First-principles data

* α-cristobalite SiO2(101) with 4.9 single silanols per nm², band of the bend of OH bonded to Si (mixed with the Si-O stretch of OH bonded to Si; motion of the slab's own bonds; 4 modes per cell) at the reacting site before the step O-H* + MoOCl4 → O-MoOCl3* + HCl, 1.6 nm² cell: rev-vdW-DF2 (remark: not checked against measurements) IIR per cell (E ⊥ surface) 44 km/mol